According to r²SCAN+rVV10, Al4Bi2InSb3 (R3m) has a density of 5.34 g/cc, an energy above the convex hull of competing phases of 33 meV/atom and a cohesive energy Ec of 3.23 eV per atom. In the lab, TeO2 (P41212) shows a cohesive energy of 3.57 eV per atom (heats of formation). In the lab, TeO2 (paratellurite, P41212) shows a density of 5.99 g/cm³ (298 K). At the r2SCAN level, TeO2 (P42/mnm) shows a density of 6.10 g/cc, an energy above the convex hull of competing phases of 338 meV/atom, a cohesive energy Ec of 3.37 eV per atom and a N(EF) of 0.03 per eV per atom. According to r²SCAN+rVV10, PtSb2Sr (Cmcm) has a density of 8.23 g/cc, an energy above the convex hull of competing phases of 54 meV/atom, a cohesive energy Ec of 4.25 eV per atom and a N(EF) of 0.30 per eV per atom. According to vdW-DF3-opt2, Bi3Na4 (Pmmm) has a density of 6.06 g/cc and a N(EF) of 0.381 per eV per atom. At the r2SCAN level, N9S5Y14 (R-3m) shows a density of 5.39 g/cc, an energy above the convex hull of competing phases of 5 meV/atom, a cohesive energy Ec of 6.19 eV per atom and a N(EF) of 0.21 per eV per atom. At the r2SCAN level, Al2FeMn (Fm-3m) (without spin polarization) shows a density of 5.81 g/cc, a cohesive energy Ec of 3.70 eV per atom and a N(EF) of 1.688 per eV per atom. According to r2SCAN, Co4Ge4Sr3 (I-43m) has a density of 6.22 g/cc, a cohesive energy Ec of 3.96 eV per atom and a N(EF) of 0.269 per eV per atom. According to r²SCAN+rVV10, ordered CdSe0.25S0.75 (Pmn21) has a density of 5.02 g/cc, an energy above the convex hull of competing phases of 2 meV/atom and a cohesive energy Ec of 2.93 eV per atom. At the r2SCAN level, GaSn7 (P-43m) shows a density of 5.57 g/cc, an energy above the convex hull of competing phases of 27 meV/atom, a cohesive energy Ec of 3.14 eV per atom and a N(EF) of 0.31 per eV per atom. At the r²SCAN+rVV10 level, Ba2Sn (Fm-3m) shows a density of 4.46 g/cc, an energy above the convex hull of competing phases of 65 meV/atom and a cohesive energy Ec of 3.36 eV per atom. According to r²SCAN+U, CuORb (Cmcm) has a density of 3.90 g/cc. At the r2SCAN level, Ca2FGa3O12Si3 (P21/m) shows a density of 4.08 g/cc, an energy above the convex hull of competing phases of 30 meV/atom and a cohesive energy Ec of 5.78 eV per atom. In the lab, MoP (P-6m2) shows a density of 7.34 g/cm³ (hexagonal, 298 K). At the r²SCAN+D4 level, WC-type MoP shows a density of 7.37 g/cc, an energy above the convex hull of competing phases of -119 meV/atom and a N(EF) of 0.36 per eV per atom. At the r2SCAN level, ordered KIn0.5Ga0.5Sn2 (I-42d) shows a density of 4.99 g/cc, an energy above the convex hull of competing phases of 1 meV/atom and a cohesive energy Ec of 2.76 eV per atom. According to r2SCAN, In16O17 (Amm2) has a density of 6.01 g/cc, an energy above the convex hull of competing phases of 34 meV/atom and a cohesive energy Ec of 4.19 eV per atom. According to r²SCAN+rVV10, GaInSe3 (R3m) has a density of 5.51 g/cc, an energy above the convex hull of competing phases of 22 meV/atom and a cohesive energy Ec of 3.43 eV per atom. According to r2SCAN, zinc-blende CGe (F-43m) (without spin polarization) has a density of 5.87 g/cc and a cohesive energy Ec of 5.36 eV per atom. At the r²SCAN+rVV10 level, NbS4Ti (P-3m1) shows a density of 3.85 g/cc, an energy above the convex hull of competing phases of 21 meV/atom, a cohesive energy Ec of 5.35 eV per atom and a N(EF) of 0.39 per eV per atom. According to r2SCAN, B6CuMoNb5Ni (Cm) has a density of 7.97 g/cc, an energy above the convex hull of competing phases of 54 meV/atom, a cohesive energy Ec of 6.61 eV per atom and a N(EF) of 0.34 per eV per atom. At the r²SCAN+rVV10 level, AuPS4Zn (I-4) shows a density of 5.03 g/cc, an energy above the convex hull of competing phases of 42 meV/atom and a cohesive energy Ec of 3.42 eV per atom. According to PBEsol, Co2PdSn4 (R-3m) has a density of 8.97 g/cc, an energy above the convex hull of competing phases of 67 meV/atom and a N(EF) of 0.58 per eV per atom. According to r2SCAN, PtGeO4 (Fdd2) has a density of 9.09 g/cc and a cohesive energy Ec of 4.71 eV per atom. At the r²SCAN+rVV10 level, Ba2HfO6Ta (Fm-3m) shows a density of 8.66 g/cc, an energy above the convex hull of competing phases of 31 meV/atom, a cohesive energy Ec of 7.11 eV per atom and a N(EF) of 0.21 per eV per atom. According to r2SCAN, V5MoGe2 (Amm2) has a density of 7.43 g/cc, an energy above the convex hull of competing phases of 74 meV/atom, a cohesive energy Ec of 4.88 eV per atom and a N(EF) of 0.54 per eV per atom. At the r2SCAN level, monoclinic GaAlO3 (C2/m) shows a density of 4.89 g/cc, an energy above the convex hull of competing phases of 2 meV/atom and a cohesive energy Ec of 5.69 eV per atom. According to r²SCAN+U, AlO16V7 (C2/c) has a density of 4.51 g/cc and an energy above the convex hull of competing phases of 19 meV/atom. According to r²SCAN+rVV10, ClK3Se3 (Amm2) has a density of 2.95 g/cc and a cohesive energy Ec of 3.04 eV per atom. When AgInTe2 (I-42d) is measured, the cohesive energy is 2.68 eV per atom (mass spectrometry). When AgInTe2 (chalcopyrite, I-42d) is measured, the density is 6.12 g/cm³ (X-ray). According to r²SCAN+rVV10, AgInTe2 (Pna21) has a density of 5.93 g/cc, an energy above the convex hull of competing phases of 6 meV/atom and a cohesive energy Ec of 3.03 eV per atom. As measured, BaLu2S4 (Pnma) has a density of 5.99 g/cm³ (CaFe2O4 type, X-ray density). According to r2SCAN, BaLu2S4 (Pnma) has a density of 5.93 g/cc, an energy above the convex hull of competing phases of -76 meV/atom and a cohesive energy Ec of 5.65 eV per atom. According to r2SCAN, Li2AgBi (F-43m) has a density of 7.01 g/cc, an energy above the convex hull of competing phases of 31 meV/atom, a cohesive energy Ec of 2.47 eV per atom and a N(EF) of 0.01 per eV per atom. According to r2SCAN, BIr2 (P63/mmc) has a density of 18.48 g/cc, an energy above the convex hull of competing phases of 47 meV/atom, a cohesive energy Ec of 6.97 eV per atom and a N(EF) of 0.60 per eV per atom. At the r2SCAN level, Re3W (P63/mmc) shows a density of 20.47 g/cc, a cohesive energy Ec of 7.49 eV per atom and a N(EF) of 1.017 per eV per atom.